First-principles data

DFT (LDA) gives Tm-doped polar orthorhombic ZrO2 (Pca2₁) with Tm on 6.25% of cation sites and charge-compensating vacancies on 1.56% of O sites (stress-free, one quasi-random Zr30Tm2O63 cell, single domain, axis 1 the long one and 3 along the polarization as counted from fluorite) (remark: not checked against measurements) an elastic modulus C11 of 383 GPa, an elastic modulus C22 of 383 GPa, an elastic modulus C33 of 373 GPa, an elastic modulus C23 of 133 GPa, an elastic modulus C13 of 131 GPa and an elastic modulus C12 of 164 GPa.
DFT-r2SCAN predicts that the polar Pca2₁ phase of Hf0.5Zr0.5O2 with 3.12 cat.% Ca and 3.12 cat.% W (stress-free, one quasi-random Hf15Zr15CaWO64 cell, single domain, axis 1 the long one and 3 along the polarization as counted from fluorite) (remark: not checked against measurements) has an elastic modulus C11 of 321 GPa, an elastic modulus C22 of 384 GPa, an elastic modulus C33 of 375 GPa, an elastic modulus C23 of 123 GPa, an elastic modulus C13 of 90 GPa and an elastic modulus C12 of 122 GPa.
r²SCAN+rVV10 predicts that polar orthorhombic (Pca21) HfO2 with S on 3.12% of the anion sites (stress-free, Hf32O62S2 cell, single domain, axis 1 the long one and 3 along the polarization as counted from fluorite) (remark: not checked against measurements) has an elastic modulus C11 of 404 GPa, an elastic modulus C22 of 385 GPa, an elastic modulus C33 of 368 GPa, an elastic modulus C23 of 131 GPa, an elastic modulus C13 of 116 GPa and an elastic modulus C12 of 165 GPa.
DFT (LDA) gives Li-doped wurtzite ZnO with 4.17% cation substitution and compensating O vacancies on 2.08% of O sites (stress-free, one quasi-random Zn46Li2O47 cell, single domain) (remark: not checked against measurements) an elastic modulus C11 of 203 GPa, an elastic modulus C12 of 127 GPa, an elastic modulus C13 of 112 GPa, an elastic modulus C33 of 215 GPa and an elastic modulus C44 of 35 GPa.
DFT-r2SCAN predicts that the polar Pca2₁ phase of ZrO2 with 6.25 cat.% Zn and 6.25 cat.% W (stress-free, one quasi-random Zr28Zn2W2O64 cell, single domain, axis 1 the long one and 3 along the polarization as counted from fluorite) (remark: not checked against measurements) has an elastic modulus C11 of 268 GPa, an elastic modulus C22 of 350 GPa, an elastic modulus C33 of 355 GPa, an elastic modulus C23 of 113 GPa, an elastic modulus C13 of 72 GPa and an elastic modulus C12 of 97 GPa.
r²SCAN+rVV10 predicts that wurtzite GaN with Sr on 16.7% of the cation sites and Sn on 16.7% of the cation sites (stress-free, one quasi-random Ga32Sr8Sn8N48 cell, single domain) (remark: not checked against measurements; the gap is narrow, which makes responses unsure; linear only in small strains) has an elastic modulus C11 of 237 GPa, an elastic modulus C12 of 110 GPa, an elastic modulus C13 of 88 GPa, an elastic modulus C33 of 234 GPa and an elastic modulus C44 of 59 GPa.
r²SCAN+rVV10 gives La- and Cl-doped o-ZrO2 (Pca2₁), La on 6.25% of cation sites and Cl on 3.12% of anion sites (stress-free, one quasi-random Zr30La2O62Cl2 cell, single domain, axis 1 the long one and 3 along the polarization as counted from fluorite) (remark: not checked against measurements) an elastic modulus C11 of 332 GPa, an elastic modulus C22 of 341 GPa, an elastic modulus C33 of 326 GPa, an elastic modulus C23 of 111 GPa, an elastic modulus C13 of 93 GPa and an elastic modulus C12 of 133 GPa.
DFT-PBEsol gives polar orthorhombic (Pca21) HfO2 with C on 3.12% of the anion sites and compensating vacancies on 3.12% of the O sites (stress-free, Hf32C2O60 cell, single domain, axis 1 the long one and 3 along the polarization as counted from fluorite) (remark: not checked against measurements) an elastic modulus C11 of 386 GPa, an elastic modulus C22 of 380 GPa, an elastic modulus C33 of 378 GPa, an elastic modulus C23 of 130 GPa, an elastic modulus C13 of 122 GPa and an elastic modulus C12 of 155 GPa.
DFT-PBEsol predicts that the polar Pca2₁ phase of HfO2 with 12.5 cat.% Al and 6.25 cat.% W (stress-free, one quasi-random Hf26Al4W2O64 cell, single domain, axis 1 the long one and 3 along the polarization as counted from fluorite) (remark: not checked against measurements) has an elastic modulus C11 of 232 GPa, an elastic modulus C22 of 336 GPa, an elastic modulus C33 of 354 GPa, an elastic modulus C23 of 108 GPa, an elastic modulus C13 of 56 GPa and an elastic modulus C12 of 83 GPa.
DFT-PBEsol predicts that polar orthorhombic (Pca21) Hf0.5Zr0.5O2 with Al on 3.12% of the cation sites and P on 3.12% of the cation sites (stress-free, one quasi-random Hf15Zr15AlPO64 cell, single domain, axis 1 the long one and 3 along the polarization as counted from fluorite) (remark: not checked against measurements) has an elastic modulus C11 of 313 GPa, an elastic modulus C22 of 359 GPa, an elastic modulus C33 of 369 GPa, an elastic modulus C23 of 125 GPa, an elastic modulus C13 of 106 GPa and an elastic modulus C12 of 122 GPa.
r²SCAN+rVV10 gives wurtzite ZnS with 25% Ca on the cation sublattice (stress-free, one quasi-random Zn36Ca12S48 cell, single domain) (remark: not checked against measurements) an elastic modulus C11 of 75 GPa, an elastic modulus C12 of 41 GPa, an elastic modulus C13 of 37 GPa, an elastic modulus C33 of 83 GPa and an elastic modulus C44 of 19 GPa.
DFT-PBEsol gives polar orthorhombic (Pca21) HfO2 with Al on 9.38% of the cation sites and V on 9.38% of the cation sites (stress-free, one quasi-random Hf26Al3V3O64 cell, single domain, axis 1 the long one and 3 along the polarization as counted from fluorite) (remark: not checked against measurements) an elastic modulus C11 of 249 GPa, an elastic modulus C22 of 334 GPa, an elastic modulus C33 of 334 GPa, an elastic modulus C23 of 123 GPa, an elastic modulus C13 of 76 GPa and an elastic modulus C12 of 97 GPa.
DFT-PBEsol gives wz-GaN:Be,Si with 4.17% Be and 4.17% Si as percentages of all cation sites (stress-free, one quasi-random Ga44Be2Si2N48 cell, single domain) (remark: not checked against measurements) an elastic modulus C11 of 349 GPa, an elastic modulus C12 of 128 GPa, an elastic modulus C13 of 92 GPa, an elastic modulus C33 of 386 GPa and an elastic modulus C44 of 94 GPa.
DFT (LDA) predicts that polar orthorhombic (Pca21) HfO2 with Lu on 6.25% of the cation sites and compensating vacancies on 1.56% of the O sites ((001) film at +2% biaxial strain, one quasi-random Hf30Lu2O63 cell, single domain, axis 1 the long one and 3 along the polarization as counted from fluorite) (remark: not checked against measurements) has an elastic modulus C11 of 323 GPa, an elastic modulus C22 of 379 GPa, an elastic modulus C33 of 358 GPa, an elastic modulus C23 of 119 GPa, an elastic modulus C13 of 102 GPa and an elastic modulus C12 of 111 GPa.
DFT-HSE06 gives Hf0.5Zr0.5O2 (polar orthorhombic, Pca2_1) with Ca on 3.12% of cation sites and O-site vacancies of which 1.56% of O sites are compensating and 1.56% uncompensated (stress-free, one quasi-random Zr16Hf15CaO62 cell, single domain, axis 1 the long one and 3 along the polarization as counted from fluorite) (remark: not checked against measurements) an elastic modulus C11 of 343 GPa, an elastic modulus C22 of 401 GPa, an elastic modulus C33 of 395 GPa, an elastic modulus C23 of 131 GPa, an elastic modulus C13 of 104 GPa and an elastic modulus C12 of 136 GPa.
DFT-PBEsol gives the polar orthorhombic Pca21 phase of ZrO2 codoped with nitrogen on 1.56% and chlorine on 1.56% of the anion sites (stress-free, Zr32O62NCl cell, single domain, axis 1 the long one and 3 along the polarization as counted from fluorite) (remark: not checked against measurements) an elastic modulus C11 of 360 GPa, an elastic modulus C22 of 365 GPa, an elastic modulus C33 of 355 GPa, an elastic modulus C23 of 122 GPa, an elastic modulus C13 of 107 GPa and an elastic modulus C12 of 142 GPa.
DFT-PBEsol predicts that polar orthorhombic (Pca21) Hf0.5Zr0.5O2 with Al on 9.38% of the cation sites and V on 9.38% of the cation sites (stress-free, one quasi-random Hf13Zr13Al3V3O64 cell, single domain, axis 1 the long one and 3 along the polarization as counted from fluorite) (remark: not checked against measurements) has an elastic modulus C11 of 252 GPa, an elastic modulus C22 of 328 GPa, an elastic modulus C33 of 325 GPa, an elastic modulus C23 of 116 GPa, an elastic modulus C13 of 71 GPa and an elastic modulus C12 of 101 GPa.
r²SCAN+rVV10 gives wurtzite ZnS with 41.7% Cd on the cation sublattice (stress-free, one quasi-random Zn28Cd20S48 cell, single domain) (remark: not checked against measurements) an elastic modulus C11 of 106 GPa, an elastic modulus C12 of 58 GPa, an elastic modulus C13 of 49 GPa, an elastic modulus C33 of 124 GPa and an elastic modulus C44 of 21 GPa.
r²SCAN+rVV10 gives the polar orthorhombic Pca21 phase of ZrO2 codoped with nitrogen on 1.56% and hydrogen on 1.56% of the anion sites (stress-free, Zr32O62NH cell, single domain, axis 1 the long one and 3 along the polarization as counted from fluorite) (remark: not checked against measurements) an elastic modulus C11 of 380 GPa, an elastic modulus C22 of 386 GPa, an elastic modulus C33 of 380 GPa, an elastic modulus C23 of 128 GPa, an elastic modulus C13 of 113 GPa and an elastic modulus C12 of 147 GPa.
DFT (LDA) predicts that wurtzite Al0.67Sc0.33N with Hf on 8.33% of the cation sites and C on 8.33% of the anion sites (stress-free, one quasi-random Al28Sc16Hf4C4N44 cell, single domain) (remark: not checked against measurements) has an elastic modulus C11 of 298 GPa, an elastic modulus C12 of 171 GPa, an elastic modulus C13 of 142 GPa, an elastic modulus C33 of 160 GPa and an elastic modulus C44 of 112 GPa.
DFT-r2SCAN predicts that wz-GaN:Mg,Si with 8.33% Mg and 8.33% Si as percentages of all cation sites ((0001) film at +2% biaxial strain, one quasi-random Ga40Mg4Si4N48 cell, single domain) (remark: not checked against measurements) has an elastic modulus C11 of 313 GPa, an elastic modulus C12 of 98 GPa, an elastic modulus C13 of 88 GPa, an elastic modulus C33 of 336 GPa and an elastic modulus C44 of 98 GPa.
DFT-PBEsol gives the polar Pca2₁ phase of HfO2 with 6.25 cat.% Ca and 12.5 cat.% Nb (stress-free, one quasi-random Hf26Nb4Ca2O64 cell, single domain, axis 1 the long one and 3 along the polarization as counted from fluorite) (remark: not checked against measurements; linear only in small strains) an elastic modulus C11 of 342 GPa, an elastic modulus C22 of 376 GPa, an elastic modulus C33 of 374 GPa, an elastic modulus C23 of 128 GPa, an elastic modulus C13 of 113 GPa and an elastic modulus C12 of 134 GPa.
r²SCAN+rVV10 predicts that layer-ordered wurtzite AlN with all dopants in every second basal plane (Mg on 25% and Zr on 25% of all cation sites) (stress-free, Al24Mg12Zr12N48 cell, single domain) (remark: not checked against measurements) has an elastic modulus C11 of 268 GPa, an elastic modulus C12 of 120 GPa, an elastic modulus C13 of 117 GPa, an elastic modulus C33 of 197 GPa and an elastic modulus C44 of 72 GPa.
DFT-PBEsol predicts that polar orthorhombic (Pca21) HfO2 with Ca on 6.25% of the cation sites and W on 6.25% of the cation sites (stress-free, one quasi-random Hf28Ca2W2O64 cell, single domain, axis 1 the long one and 3 along the polarization as counted from fluorite) (remark: not checked against measurements) has an elastic modulus C11 of 350 GPa, an elastic modulus C22 of 372 GPa, an elastic modulus C33 of 364 GPa, an elastic modulus C23 of 124 GPa, an elastic modulus C13 of 108 GPa and an elastic modulus C12 of 136 GPa.